Within PBEsol+DMFT, NiV₂O₆ (Cmmm, No. 65) (on the lattice of NiTa2O6) is found to have a maximum PM-phase persistent d-shell moment of 1.834 μ_B and a largest instantaneous d-electron local moment of 1.886 μ_B.